Simulation summary

formula  system  functional  remark  initial-state part of the Ta 4f7/2 shift (relative to Ta bonded to 4 N in gaseous Ta(NtBu)(NEt2)3) [eV]
clean Si(100)-p(2×2) surface with asymmetric dimers  Ta atom (in C12H29N3Ta; bonded to 3 N, and to Si of the surface) of reacted Ta(NtBu)(NEt2)3 (split into C12H29N3Ta (on Si) and C4H10N (on Si)), surface concentration Γ = 0.42 nm⁻²  r²SCAN ΔSCF on r²SCAN+rVV10 geometries  not checked against measurements; other products may be lower; less sure for a transition metal in a compound  2.77